Computed values

When an O atom (neighbours Ga at 1.95 Å (which has 4 O), In at 2.22 Å (5 O), In at 2.25 Å (6 O), In at 2.47 Å (5 O); 3.87 Å from the defect) at interstitial H (charge -1; as H on metal; nearest metals Ga at 1.5 Å, Ga at 1.9 Å, Ga at 3.1 Å, Ga at 3.6 Å and In at 3.8 Å) in amorphous In-Ga-Zn-O (In:Ga:Zn = 2:3:1) is calculated with LAK on r2SCAN geometries (remark: such values missed their lab check; a learned potential made the glass; usually not the lowest form at this charge; includes a lasting rearrangement of the glass), the ¹⁷O quadrupole coupling C_Q (eQV_zz/h) is 2.41 MHz and the quadrupolar asymmetry is 0.41. When an O atom (bonded to 3 In and 1 Zn; 3.23 Å from the defect) at interstitial H (charge -1; as a hydroxyl; nearest metals In at 2.6 Å, In at 2.7 Å, In at 2.7 Å, Zn at 2.8 Å and Ga at 2.9 Å) in amorphous In-Ga-Zn oxide (In:Ga:Zn = 5:1:6) is calculated with LAK on r2SCAN geometries (remark: such values missed their lab check; a learned potential made the glass; metals trap two of the electrons, and in HSE06 such forms are almost never as stable as charge +1; includes a lasting rearrangement of the glass), the ¹⁷O quadrupole coupling C_Q (eQV_zz/h) is -2.33 MHz. We ran r²SCAN on an O atom (bonded to 2 In and 2 Ga; 2.74 Å from the defect) at an O vacancy (charge +2; the missing O was bonded to 1 In, 2 Ga and 1 Zn; nearest metals In at 2.2 Å, Ga at 2.2 Å, Ga at 2.4 Å, Zn at 3.1 Å and Ga at 3.2 Å) in amorphous In-Ga-Zn-O (In:Ga:Zn = 4:2:3) (remark: such values missed their lab check; a learned potential made the glass; the structure isn't a minimum in HSE06) and found that its ¹⁷O quadrupole coupling C_Q (eQV_zz/h) is -2.07 MHz and its quadrupolar asymmetry is 0.82. We ran r2SCAN with semicore states on an O atom (bonded to 2 In and 2 Ga at 1.85 to 2.52 Å) in amorphous InGaZnO4 generated with a cooling rate of 3 K/ps (defect-free quenched configuration #4) (remark: such values missed their lab check; a learned potential made the glass; the sign means little, as η is near 1) and found that its ¹⁷O quadrupole coupling C_Q (eQV_zz/h) is -2.10 MHz. We ran r2SCAN with semicore states on an O atom (bonded to 1 Ga and 2 Zn at 1.78 to 1.95 Å) in amorphous gallium-zinc oxide (1:5 Ga:Zn) (defect-free quenched configuration #1) (remark: such values missed their lab check; a learned potential made the glass) and found that its ¹⁷O quadrupole coupling C_Q (eQV_zz/h) is 4.31 MHz. When an O atom (bonded to 1 In and 2 Ga at 1.82 to 2.17 Å) in amorphous In-Ga-Zn oxide (In:Ga:Zn = 3:1:2) (defect-free, quenched sample 5) is calculated with HSE06 on r2SCAN geometries (remark: such values missed their lab check; a learned potential made the glass), the ¹⁷O quadrupole coupling C_Q (eQV_zz/h) is 5.46 MHz. When an O atom (bonded to 2 In and 2 Ga; 3.51 Å from the defect) at interstitial H (charge +1; as a hydroxyl; nearest metals Ga at 2.4 Å, Ga at 2.4 Å, In at 2.9 Å, In at 3.1 Å and Ga at 3.1 Å) in amorphous In-Ga-Zn-O (In:Ga:Zn = 2:2:1) is calculated with LAK on r2SCAN geometries (remark: such values missed their lab check; a learned potential made the glass), the ¹⁷O quadrupole coupling C_Q (eQV_zz/h) is 3.30 MHz. We ran r²SCAN on an O atom (bonded to 2 In and 2 Zn; 3.58 Å from the defect) at an O vacancy holding one H (charge +1; as H on metal; the missing O was bonded to 2 In and 2 Zn; nearest metals Zn at 1.9 Å, In at 2.1 Å, In at 2.3 Å, Zn at 2.9 Å and Zn at 3.5 Å) in amorphous indium-zinc oxide (1:2 In:Zn) (remark: such values missed their lab check; a learned potential made the glass) and found that its ¹⁷O quadrupole coupling C_Q (eQV_zz/h) is 2.62 MHz and its quadrupolar asymmetry is 0.77. We ran r²SCAN on an O atom (bonded to 3 In; 2.69 Å from the defect) at an O vacancy (charge 0; the missing O was bonded to 4 In; nearest metals In at 1.8 Å, In at 2.2 Å, In at 2.3 Å, In at 2.5 Å and In at 3.7 Å) in amorphous In-Ga-Zn oxide (In:Ga:Zn = 5:1:3) (remark: such values missed their lab check; a learned potential made the glass) and found that its ¹⁷O quadrupole coupling C_Q (eQV_zz/h) is 5.31 MHz and its quadrupolar asymmetry is 0.43. We ran r²SCAN on an O atom (bonded to 1 In and 2 Ga at 1.83 to 2.25 Å) in amorphous In-Ga-Zn-O (In:Ga:Zn = 1:3:2) (defect-free quenched configuration #3) (remark: such values missed their lab check; a learned potential made the glass) and found that its ¹⁷O quadrupole coupling C_Q (eQV_zz/h) is -4.11 MHz and its quadrupolar asymmetry is 0.64. We ran HSE06 on r2SCAN geometries on an O atom (bonded to 2 In and 1 Ga; 2.76 Å from the defect) at an O vacancy holding two H (charge 0; as two H on metals; the missing O was bonded to 3 In and 1 Ga; nearest metals In at 2.2 Å, In at 2.2 Å, In at 2.2 Å, Ga at 2.3 Å and In at 3.1 Å) in amorphous In-Ga-Zn-O (In:Ga:Zn = 4:1:1) (remark: such values missed their lab check; a learned potential made the glass) and found that its ¹⁷O quadrupole coupling C_Q (eQV_zz/h) is 4.92 MHz. We ran HSE06 on r2SCAN geometries on an O atom (bonded to 1 In and 4 Zn; to 1 In and 3 Zn without the defect; 3.36 Å from the defect) at an O vacancy (charge +2; the missing O was bonded to 2 In and 2 Zn; nearest metals In at 1.6 Å, Zn at 2.8 Å, In at 2.8 Å, Zn at 3.2 Å and Zn at 3.2 Å) in amorphous indium-zinc oxide (1:3 In:Zn) (remark: such values missed their lab check; a learned potential made the glass; includes a lasting rearrangement of the glass) and found that its ¹⁷O quadrupole coupling C_Q (eQV_zz/h) is 2.20 MHz. We ran HSE06 on r2SCAN geometries on an O atom (bonded to 2 Ga and 1 Zn; 2.77 Å from the defect) at interstitial H (charge -1; as H on metal; nearest metals Zn at 1.6 Å, Zn at 1.9 Å, Zn at 2.6 Å, Ga at 2.8 Å and Zn at 3.2 Å) in amorphous In-Ga-Zn-O (In:Ga:Zn = 1:1:2) (remark: such values missed their lab check; a learned potential made the glass; usually not the lowest form at this charge) and found that its ¹⁷O quadrupole coupling C_Q (eQV_zz/h) is -4.55 MHz. We ran LAK on r2SCAN geometries on an O atom (bonded to 3 Ga; 2.52 Å from the defect) at an O vacancy (charge +2; the missing O was bonded to 3 Ga; nearest metals Ga at 2.2 Å, Ga at 2.4 Å, Ga at 2.7 Å, Ga at 3.4 Å and Ga at 3.5 Å) in amorphous Ga2O3 (remark: such values missed their lab check; a learned potential made the glass) and found that its ¹⁷O quadrupole coupling C_Q (eQV_zz/h) is 4.29 MHz. We ran LAK on r2SCAN geometries on an O atom (bonded to 2 Ga and 1 Zn at 1.83 to 2.01 Å) in amorphous In-Ga-Zn oxide (In:Ga:Zn = 1:4:1) (defect-free, quenched sample 2) (remark: such values missed their lab check; a learned potential made the glass; the sign means little, as η is near 1) and found that its ¹⁷O quadrupole coupling C_Q (eQV_zz/h) is -3.52 MHz. We ran LAK on r2SCAN geometries on an O atom (bonded to 3 In and 1 Ga; 3.93 Å from the defect) at an O vacancy holding one H (charge -1; as H on metal; the missing O was bonded to 1 In and 2 Ga; nearest metals Ga at 1.9 Å, Ga at 2.0 Å, In at 2.2 Å, In at 3.1 Å and Ga at 3.2 Å) in amorphous In-Ga oxide (In:Ga = 1:1) (remark: such values missed their lab check; a learned potential made the glass; it may ionize in a larger cell; metals trap two of the electrons, and in HSE06 such forms are almost never as stable as charge +1) and found that its ¹⁷O quadrupole coupling C_Q (eQV_zz/h) is -2.39 MHz. When an O atom (bonded to 4 In; to 3 In without the defect; 2.68 Å from the defect) at interstitial H (charge -1; as a hydroxyl; nearest metals In at 2.4 Å, In at 2.5 Å, In at 2.6 Å, In at 2.8 Å and In at 3.1 Å) in amorphous In2O3 is calculated with r²SCAN (remark: such values missed their lab check; a learned potential made the glass; the structure isn't a minimum in HSE06; metals trap two of the electrons, and in HSE06 such forms are almost never as stable as charge +1; includes a lasting rearrangement of the glass), the ¹⁷O quadrupole coupling C_Q (eQV_zz/h) is 3.43 MHz and the quadrupolar asymmetry is 0.18. We ran HSE06 on r2SCAN geometries on an O atom (bonded to 4 In at 2.16 to 2.41 Å) in amorphous indium-zinc oxide (2:1 In:Zn) (defect-free quenched configuration #2) (remark: such values missed their lab check; a learned potential made the glass; the sign means little, as η is near 1) and found that its ¹⁷O quadrupole coupling C_Q (eQV_zz/h) is 2.34 MHz. We ran r²SCAN on an O atom (bonded to 4 In; 3.93 Å from the defect) at an O vacancy (charge +2; the missing O was bonded to 2 In and 2 Zn; nearest metals Zn at 2.3 Å, In at 2.5 Å, In at 2.7 Å, Zn at 3.1 Å and Zn at 3.2 Å) in amorphous indium-zinc oxide (1:1 In:Zn) (remark: such values missed their lab check; a learned potential made the glass) and found that its ¹⁷O quadrupole coupling C_Q (eQV_zz/h) is 1.44 MHz and its quadrupolar asymmetry is 0.79. We ran r²SCAN on an O atom (bonded to 3 In and 1 Zn; 2.99 Å from the defect) at an O vacancy holding one H (charge -1; as H on metal; the missing O was bonded to 3 In; nearest metals Ga at 1.6 Å, In at 2.1 Å, In at 2.1 Å, In at 2.2 Å and In at 3.9 Å) in amorphous In-Ga-Zn oxide (In:Ga:Zn = 10:1:1) (remark: such values missed their lab check; a learned potential made the glass; it may ionize in a larger cell; metals trap two of the electrons, and in HSE06 such forms are almost never as stable as charge +1) and found that its ¹⁷O quadrupole coupling C_Q (eQV_zz/h) is -1.92 MHz and its quadrupolar asymmetry is 0.75. When an O atom (bonded to 2 In and 1 Ga; 2.94 Å from the defect) at an O vacancy holding one H (charge +1; as H on metal; the missing O was bonded to 3 In and 1 Zn; nearest metals Zn at 1.9 Å, In at 2.1 Å, In at 2.5 Å, In at 2.6 Å and Zn at 3.5 Å) in amorphous In-Ga-Zn-O (In:Ga:Zn = 2:1:1) is calculated with r²SCAN (remark: such values missed their lab check; a learned potential made the glass), the ¹⁷O quadrupole coupling C_Q (eQV_zz/h) is 4.80 MHz and the quadrupolar asymmetry is 0.57. When an O atom (bonded to 1 Ga and 3 Zn; 3.13 Å from the defect) at an O vacancy holding one H (charge -1; as H on metal; the missing O was bonded to 1 Ga and 3 Zn; nearest metals Ga at 1.8 Å, Zn at 1.9 Å, Zn at 2.2 Å, Zn at 2.6 Å and Zn at 3.3 Å) in amorphous In-Ga-Zn oxide (In:Ga:Zn = 1:3:6) is calculated with HSE06 on r2SCAN geometries (remark: such values missed their lab check; a learned potential made the glass; metals trap two of the electrons, and in HSE06 such forms are almost never as stable as charge +1), the ¹⁷O quadrupole coupling C_Q (eQV_zz/h) is 3.59 MHz. We ran r²SCAN on an O atom (bonded to 2 In, 1 Ga and 1 Zn; 2.58 Å from the defect) at an O vacancy holding two H (charge 0; as two H on metals; the missing O was bonded to 1 In, 1 Ga and 2 Zn; nearest metals Zn at 2.0 Å, Zn at 2.0 Å, Ga at 2.5 Å, In at 2.8 Å and Zn at 3.1 Å) in amorphous In-Ga-Zn-O (In:Ga:Zn = 2:1:2) (remark: such values missed their lab check; a learned potential made the glass; includes a lasting rearrangement of the glass) and found that its ¹⁷O quadrupole coupling C_Q (eQV_zz/h) is 2.77 MHz and its quadrupolar asymmetry is 0.88. We ran r²SCAN on an O atom (bonded to 1 Ga and 2 Zn; 3.03 Å from the defect) at interstitial H (charge -1; as H on metal; nearest metals Zn at 1.6 Å, Zn at 1.8 Å, Zn at 2.8 Å, Zn at 3.2 Å and Ga at 3.3 Å) in amorphous Ga-Zn oxide (Ga:Zn = 1:2) (remark: such values missed their lab check; a learned potential made the glass; usually not the lowest form at this charge; includes a lasting rearrangement of the glass) and found that its ¹⁷O quadrupole coupling C_Q (eQV_zz/h) is 5.35 MHz and its quadrupolar asymmetry is 0.16. When an O atom (bonded to 3 Ga at 1.85 to 1.94 Å) in amorphous indium-gallium oxide (1:5 In:Ga) (defect-free quenched configuration #1) is calculated with r²SCAN (remark: such values missed their lab check; a learned potential made the glass), the ¹⁷O quadrupole coupling C_Q (eQV_zz/h) is 4.68 MHz and the quadrupolar asymmetry is 0.06. When an O atom (bonded to 1 In, 1 Ga and 1 Zn; 2.99 Å from the defect) at an O vacancy holding two H (charge 0; as two H on metals; the missing O was bonded to 1 Ga and 3 Zn; nearest metals Zn at 1.7 Å, Zn at 1.9 Å, Zn at 1.9 Å, Ga at 2.4 Å and In at 3.5 Å) in amorphous In-Ga-Zn-O (In:Ga:Zn = 1:2:1) is calculated with HSE06 on r2SCAN geometries (remark: such values missed their lab check; a learned potential made the glass; includes a lasting rearrangement of the glass), the ¹⁷O quadrupole coupling C_Q (eQV_zz/h) is 5.16 MHz. We ran HSE06 on r2SCAN geometries on an O atom (bonded to 3 In; to 3 In and 1 Zn without the defect; 3.12 Å from the defect) at an O vacancy (charge 0; the missing O was bonded to 2 In and 1 Zn; nearest metals In at 1.3 Å, In at 2.2 Å, Zn at 2.8 Å, Ga at 3.2 Å and In at 3.5 Å) in amorphous In-Ga-Zn-O (In:Ga:Zn = 3:1:1) (remark: such values missed their lab check; a learned potential made the glass; includes a lasting rearrangement of the glass) and found that its ¹⁷O quadrupole coupling C_Q (eQV_zz/h) is 4.20 MHz. We ran HSE06 on r2SCAN geometries on an O atom (neighbours Zn at 1.92 Å (which has 4 O), Zn at 1.97 Å (4 O), In at 2.09 Å (4 O), In at 2.34 Å (6 O); 2.88 Å from the defect) at an O vacancy holding one H (charge +1; as H on metal; the missing O was bonded to 1 In, 1 Ga and 2 Zn; nearest metals Ga at 1.9 Å, Zn at 2.0 Å, In at 2.5 Å, Zn at 2.6 Å and Zn at 3.3 Å) in amorphous In-Ga-Zn-O (In:Ga:Zn = 1:1:4) (remark: such values missed their lab check; a learned potential made the glass) and found that its ¹⁷O quadrupole coupling C_Q (eQV_zz/h) is 4.56 MHz and its quadrupolar asymmetry is 0.33. We ran HSE06 on r2SCAN geometries on an O atom (bonded to 1 In and 2 Ga; 3.44 Å from the defect) at an O vacancy holding one H (charge -1; as H on metal; the missing O was bonded to 1 In and 2 Ga; nearest metals Ga at 1.7 Å, Ga at 1.9 Å, In at 2.0 Å, In at 3.2 Å and Ga at 3.2 Å) in amorphous indium-gallium oxide (3:1 In:Ga) (remark: such values missed their lab check; a learned potential made the glass; it may ionize in a larger cell; metals trap two of the electrons, and in HSE06 such forms are almost never as stable as charge +1) and found that its ¹⁷O quadrupole coupling C_Q (eQV_zz/h) is 6.22 MHz. When an O atom (bonded to 2 Ga and 1 Zn; 2.79 Å from the defect) at an O vacancy holding one H (charge +1; as H on metal; the missing O was bonded to 3 Ga; nearest metals Ga at 1.9 Å, Ga at 2.4 Å, Ga at 2.6 Å, Ga at 3.0 Å and Zn at 3.3 Å) in amorphous gallium-zinc oxide (2:1 Ga:Zn) is calculated with LAK on r2SCAN geometries (remark: such values missed their lab check; a learned potential made the glass; includes a lasting rearrangement of the glass), the ¹⁷O quadrupole coupling C_Q (eQV_zz/h) is -4.00 MHz.